crystal  space group  theory  computed smallest valence-to-conduction band gap at the same k-point [eV]
Rb2Ga2SiGe  P-6m2  r²SCAN  0.649